DFT results

Within PBEsol, rhombohedral ordered Cd<sub>0.375</sub>Hg<sub>0.125</sub>Zn<sub>0.5</sub>S [R3m, No. 160] is found to have a formation energy of -0.63 eV/atom.
orthorhombic Ta<sub>2</sub>CoAg [Pmm2, No. 25] was studied in SevenNet-l3i5 (machine-learned potential), where its formation energy equals 0.24 eV/atom.